Formula, Space group, System, Theory, Calculated band gap [eV]
GaSF, P3m1, at 1 GPa, HSE06+D3, 4.64